Crystal, Case, Functional, Remark, Result
gaseous BiF4, name: bismuth tetrafluoride, ωB97M-V without VV10//ωB97X-D3(BJ), not checked against measurements, electronic contribution to the mean static polarizability 7.24 Å3
one S atom replacing one Si atom 1.9 Å under the Si-terminated (101̄2) face of TaSi₂, -, r2SCAN+rVV10 on rescaled rev-vdW-DF2 geometries, the same calculation in rev-vdW-DF2 missed its lab check on pure metals, "substitution energy of S for Si (S referenced to gas-phase H₂S minus H₂, Si to solid Si) 0.33 eV; ΔE_seg (this site minus the equivalent site at 4.2 Å depth) -0.44 eV"
baddeleyite-type hafnium oxide, "nickel at an interstitial site (Niᵢ), charge +3, spin 1/2, about C1 symmetry, nucleus: O with 1 Ni at 1.83 Å and 3 Hf at 2.18 to 2.22 Å, 1.83 Å from the atom with the most spin, the lower in isotropic coupling's size of 2 such", r2SCAN on HSE06 geometries, in a test radical the isotropic part was over 25% off the all-electron value, ¹⁷O A_iso -3.29 MHz; ¹⁷O anisotropic hfi parameter (A∥ − a)/2 4.48 MHz
*SiCl₃CH₃ → *SiCl₂CH₃ + *Cl on the Ni/Si-terminated NiSi(111) facet, -, harmonic transition-state theory on r2SCAN+rVV10//rev-vdW-DF2, the same calculation in rev-vdW-DF2 missed its lab check on barriers, "log10 k_f(200 °C) in s⁻¹ 5.3; log10 k_f(300 °C) in s⁻¹ 6.5; log10 k_f(400 °C) in s⁻¹ 7.3; log10(k_rev/s⁻¹) at 300 °C, per site at unit coverages -6.6; log10 of the reaction probability per incident gas molecule at 300 °C -5.9"
β-Si3N4(0001) with 6.0 OH and 6.0 NH per nm², "HfCl4 adsorbed on a full inhibitor layer of bis(dimethylamino)dimethylsilane (bound by SiMe2(NMe2)2 + H* → SiC4H12N* + C2H7N; 2.0 per nm²), less one molecule per cell,, 1.50 nm² cell", optB88-vdW//r2SCAN+rVV10, not checked against measurements; includes a rearrangement of the surface; the slab has a lower form, "adsorption energy for molecular (undissociated) adsorption, negative if favorable -1.76 eV"
amorphous phase of In-Ga-Zn-O with 2:1:3 cation stoichiometry, "O atom (neighbours Zn at 2.03 Å (which has 4 O), Zn at 2.09 Å (4 O), In at 2.20 Å (4 O), In at 2.20 Å (6 O); 4.89 Å from the defect) at an O vacancy holding one H (charge 0; as H on metal; the missing O was bonded to 2 In and 1 Zn; nearest metals Zn at 1.8 Å, In at 2.1 Å, In at 2.3 Å, In at 3.4 Å and Zn at 3.4 Å)", LAK on r2SCAN geometries, a learned potential made the glass; it may ionize in a larger cell; this form is never the stable one in HSE06, s-orbital spin population in the atom's PAW sphere 0.006 electrons; p-orbital spin population in the atom's PAW sphere 0.056 electrons
c-boron nitride, zirconium incorporated on the boron sublattice (ZrB), HSE06 hybrid DFT, not converged with the cell's size; less sure for a partly filled d or f shell; the host's gap may be too narrow; this method missed its lab check, (+1/0) thermodynamic transition level above the valence band edge 4.69 eV; (+1/0) thermodynamic transition level below the conduction band edge 1.10 eV
gaseous MoCl4(OMe2), name: tetrachloro(dimethyl ether)molybdenum, ωB97M-V//ωB97X-D3(BJ), not checked against measurements, adiabatic ionization energy 8.38 eV
an isolated pair of neutral F and S atoms, "lowest electronic state found, relative to the separate atoms", scalar-relativistic LDA, not checked against measurements, energy relative to the separated atoms at R = 0.1 Å 10702.9 eV; energy relative to the separated atoms at R = 0.125 Å 7511.9 eV; energy relative to the separated atoms at R = 0.15 Å 5547.7 eV; energy relative to the separated atoms at R = 0.2 Å 3298.8 eV; energy relative to the separated atoms at R = 0.25 Å 2083.3 eV; energy relative to the separated atoms at R = 0.3 Å 1374.7 eV
"initially clean TiN(100) with 1.4 nm⁻² of N replaced, each by 3 Cl", cell area 0.71 nm², r2SCAN+rVV10, from a provisional projection, mean Cl-Ti ICOHP for added chlorine bonded to 1 Ti -4.37 eV; mean chlorine–titanium bond order (ICOBI) for added chlorine bound to 1 Ti 0.83
amorphous Ga-Zn oxide (Ga:Zn = 1:1), "36 Ga atoms, defect-free, quenched sample 1", r2SCAN meta-GGA, not checked against measurements; a learned potential made the glass, "initial-state σ(ΔE_B) of Ga 1s across atoms 0.25 eV; minimum initial-state Ga 1s binding energy shift relative to the mean -0.53 eV; ΔBE_max(Ga 1s) (initial-state approximation, referenced to the site average) 0.57 eV"
gas-phase reaction PbCl2 → PbCl + Cl, -, a collision-limit estimate on r2SCAN-D4//PBE0-D3(BJ), not checked against measurements; spin-orbit coupling is treated only roughly, "log10 k_∞ (s⁻¹), upper bound, 200 °C -21.0; log10 k_∞ (s⁻¹), upper bound, 300 °C -14.6; log10 k_∞ (s⁻¹), upper bound, 400 °C -10.1"
non-crystalline Ga-Zn oxide of metal composition Ga:Zn = 5:1, "O atom (bonded to 4 Ga; 2.78 Å from the defect) at an O vacancy holding one H (charge +1; as H on metal; the missing O was bonded to 2 Ga and 1 Zn; nearest metals Ga at 1.9 Å, Ga at 2.0 Å, Ga at 3.2 Å, Ga at 3.3 Å and Zn at 3.5 Å)", r2SCAN meta-GGA, such values missed their lab check; a learned potential made the glass, oxygen-17 quadrupolar coupling C_Q 3.40 MHz; EFG asymmetry parameter η 0.76
"methyl-terminated amorphous SiO₂ with residual OH (2.8 Si-CH₃ and 1.4 OH per nm²), a model of SiOCH", "reaction Ru(C6H6)(chd) → Ru(C6H6)* + chd (with further changes of bonds; Ru(C6H6)(chd) = (benzene)(1,3-cyclohexadiene)ruthenium), surface cell area 1.45 nm², p = 10 Pa", transition-state theory on HSE06-D3(BJ)//r2SCAN+rVV10, r2SCAN+rVV10 missed its lab check on sticking probabilities; a lower path may exist; one patch of a glass that a learned potential made; other bonds change too; the adsorbed product is no minimum; the slab may have a lower form; with estimated vibrations, "log10(net TOF / s⁻¹) at 150 °C, without competing reactions -19.1; log10(net TOF / s⁻¹) at 250 °C, without competing reactions -15.9; log10(net TOF / s⁻¹) at 350 °C, without competing reactions -13.7; log10(net TOF / s⁻¹) at 450 °C, without competing reactions -12.1"
clean amorphous InGaZnO₄ surface, "C atom (in a molecule with no bond to the surface; bonded to H and 3 F) of intact adsorbed CHF3, surface coverage 0.86 nm⁻²", HSE06 ΔSCF on r2SCAN+rVV10 geometries, "not checked against measurements; one small patch, and a learned potential made the glass; less sure, as electrons probably drifted into a level that the hole pulls down", C 1s CLS (ref. C bonded to H and 3 F in CHF₃ gas) -0.64 eV
rutile cell of 8 TiO₂ formula units in which germanium replaces 1 of the titanium atoms, "single-domain (110)-oriented film, pseudomorphic on RuO₂, Cm symmetry, axes of the ideal rutile cell with a ≤ b, at 0 K and constant strain", r2SCAN+rVV10 with PBEsol's Born charges and ε∞, "this method missed its lab check; a very soft mode makes the permittivity uncertain normal to the film; for one orientation of the dopants; the cell is polar, so this may be a frozen ferroelectric's response; undoped rutile TiO2 comes out much too soft", min. principal dielectric constant (static) 191; intermediate principal value of the static permittivity tensor 235; largest principal component of the total (electronic + ionic) static dielectric tensor 329
gaseous WO(OH)2, name: dihydroxooxotungsten, B2GP-PLYP-D3(BJ)//ωB97X-D3(BJ), not checked against measurements, VIE 7.95 eV; adiabatic ionization energy 7.80 eV; E(neutral) − E(anion) with both at the neutral equilibrium geometry 0.14 eV; adiabatic electron affinity E_ea 0.84 eV; vertical photodetachment energy of the anion 1.50 eV
gas-phase reaction [Zr(OH)4]2 → 2 Zr(OH)4, -, ωB97M-V//PBE0-D3(BJ), not checked against measurements, enthalpy of dissociation at 298 K 136.7 kJ/mol; reaction Gibbs free energy at 298 K and 1 bar 65 kJ/mol; reaction Gibbs free energy at 500 K and 1 bar 16 kJ/mol; reaction Gibbs free energy at 700 K and 1 bar -33 kJ/mol
an antiparallel bilayer of MoSe2 in AbA CbC stacking, "sites lettered from the bottom, anions in capitals", rev-vdW-DF2, not checked against measurements; sensitive to the choice of valence shells, total energy relative to the AbA BaB configuration 23.36 meV per unit cell; interlayer separation measured between the facing planes of atoms 3.246 Å
amorphous phase of In-Ga-Zn-O with 4:2:3 cation stoichiometry, "96 O atoms, pristine, quenched model 3", r2SCAN meta-GGA, not checked against measurements; a learned potential made the glass, "average initial-state O 1s binding energy shift of the 5 atoms bonded to 3 In and 1 Ga, relative to the average over all O atoms 0.13 eV; average initial-state O 1s binding energy shift of the 8 atoms bonded to 3 In and 1 Zn, relative to the average over all O atoms 0.01 eV; initial-state O 1s core-level shift (CLS) from the mean binding energy of all O sites, averaged over the 4 with 4 In nearest neighbours 0.32 eV; average initial-state O 1s binding energy shift of the 4 atoms bonded to 1 In and 2 Ga, relative to the average over all O atoms 0.06 eV; avg. O 1s ΔBE vs. overall mean (initial state, 3 sites bonded to 1 In + 2 Ga + 1 Zn) 0.47 eV; avg. O 1s ΔBE vs. overall mean (initial state, 13 sites bonded to 1 In + 1 Ga + 1 Zn) -0.06 eV"
breaking of the silicon-hydrogen bond in Si(GeH₃)(SiH₃)(OH)-H (a molecular model of SiGe) by the F⁻ ion in water, "3 added explicit waters, c(etchant) = 1 mol/L, along the associative path", ωB97M-V/SMD//B3LYP-D4, this method missed its lab check, largest free energy barrier at 25 °C measured from the reactants or any preceding minimum 83.9 kJ/mol; lg(k/s⁻¹) per bond from Eyring theory at 25 °C and c(etchant) = 1 mol/L -1.9; per-bond log_10(k_TST/L mol⁻¹ s⁻¹) at 25 °C in the dilute limit -1.9
gas-phase ion-pair formation e⁻ + InMe3(NMe3) → InMe2(NMe3)⁺ + CH3⁻ + e⁻, -, B2GP-PLYP-D3(BJ)//ωB97X-D3(BJ), not checked against measurements, 0 K thermochemical limit for the reaction 7.70 eV
Co(0001) (clean surface), "N atom (bonded to 2 H and C, and to Co of the surface) of intact adsorbed aniline, surface coverage 1.19 nm⁻²", PBEsol ΔSCF on r2SCAN+rVV10 geometries, not checked against measurements, "core-level N 1s binding-energy shift (relative to N bonded to 2 H and C in gaseous aniline, after adding the adsorbate-free surface's work function) 0.18 eV"
gaseous MoOBr4, -, PBE0-D3(BJ), -, "R(Mo-O), central atom-ligand 1.633 Å; R(Mo-Br), central atom-ligand 2.439 Å; intrinsic atomic orbital charge on the central Mo 1.30 e; Bader partial charge on the Mo centre 2.18 e"